r2SCAN run on SrMg4S3O2 [Cm] finished: crystallographic density D_x = 3.184 g/cm^3, mean nearest-neighbor separation = 2.272 angstrom, lattice parameter a = 12.18 angstrom, b = 3.490 angstrom, lattice parameter c = 8.575 angstrom, ∠(a, c) of the conventional cell = 116.5 °
DD-RSH-CAM run on CsK2Sb [Fm-3m], -1% biaxial strain in the (001) plane finished: calculated lowest direct band-gap energy E_dir = 1.703 eV [measured: CsK2Sb (cubic, AlCu2Mn type, Fm-3m): band gap = 1.0 eV (p-type)]
r2SCAN run on Ti2VSi6 [C222] finished: lattice parameter a = 4.635 angstrom, b = 8.072 angstrom, lattice parameter c = 6.472 angstrom, crystallographic density D_x = 4.323 g/cm^3, mean nearest-neighbor separation = 2.520 angstrom
r2SCAN run on Ca2NiPtGa [Cm] finished: atomic volume = 20 Å³/atom
r2SCAN run on Ca2AsF [Pmmn] (remark: without LO-TO splitting) finished: highest Γ-point phonon frequency = 327 1/cm
r2SCAN run on AcSBr [P4/nmm], -2.4% uniaxial strain along [001] finished: lattice parameter a = 5.153 angstrom, lattice parameter c = 7.163 angstrom, crystallographic density D_x = 5.919 g/cm^3, mean nearest-neighbor separation = 3.087 angstrom, shortest bond length from S to its first coordination sphere = 2.963 angstrom, longest S bond length in the first coordination shell = 2.963 angstrom
MACE-MPA-0 (machine-learned potential) run on K2MgSiS4 [I-42m] finished: atomic volume = 24 Å³/atom
HSE06 run on Mg3Zn2S4Te [P1] finished: calculated electronic band gap = 3.5 eV
HSE06 run on La2NiN2 [I4/mmm] finished: B_0 = 116 GPa
r2SCAN run on ThTeF2 [Pmmn], -0.8% uniaxial strain along [001] (remark: without LO-TO splitting) finished: highest Γ-point phonon frequency = 386 1/cm
LDA run on Sr2CuO2I [R-3m] finished: frequency of the lowest Γ-point optical mode (negative values denote imaginary frequencies) = 57.52 1/cm
r²SCAN+SOC run on Rb2PdS2 [Immm], +1% uniaxial strain along [100], other dimensions held finished: strain energy per atom = 0.847 meV per atom, σ (uniaxial, tension positive) = 1.017 GPa
r2SCAN run on TiVNb6 [P4/mmm], on the lattice of TiVMo6 finished: average DOS within approximately ±0.2 eV of the Fermi level = 1.417 states/eV per atom
HSE06 run on GaAlAsSb [Pmm2] (remark: doubtful: it includes the strain energy of another functional's geometry) finished: heat of formation = -0.4 eV atom⁻¹
vdW-DF2 run on Hf5InPt4 [C2/m] finished: calculated electronic band gap = 0.0 eV
PET-MAD-S 1.6 (machine-learned potential) run on CsH2N [P21/m] finished: atomic volume = 18 Å³/atom
r2SCAN run on Cs2ScAlTe4 [C2] finished: shortest bond length from Te to its first coordination sphere = 2.638 angstrom, longest Te bond length in the first coordination shell = 2.772 angstrom
PBEsol run on AlBiSbInO6 [R3], at 2 GPa finished: atomic volume = 12 Å³/atom
r2SCAN run on zircon-type ScVO4 [I41/amd] finished: heat of formation = -3.2 eV atom⁻¹
MACE-MPA-0 (machine-learned potential) run on Al4TiGeO10 [Amm2] finished: frequency of the lowest Γ-point optical mode (negative values denote imaginary frequencies) = 148.2 1/cm
LDA run on La5Ag [P4/mmm] finished: calculated electronic band gap = 0.0 eV
PBEsol run on Al5N2As3 [Imm2] finished: frequency of the lowest Γ-point optical mode (negative values denote imaginary frequencies) = 85.95 1/cm
r2SCAN run on NbAsP [C2/m] finished: lattice parameter a = 9.089 angstrom, b = 3.343 angstrom, lattice parameter c = 7.729 angstrom, crystallographic density D_x = 6.390 g/cm^3, mean nearest-neighbor separation = 2.552 angstrom, ∠(a, c) of the conventional cell = 118.4 °
r2SCAN run on NbPt3Zn2 [P4/mmm] finished: lattice parameter a = 2.848 angstrom, lattice parameter c = 10.98 angstrom, crystallographic density D_x = 15.09 g/cm^3, mean nearest-neighbor separation = 2.695 angstrom, mean Nb–neighbor distance (12 nearest neighbors) = 2.826 angstrom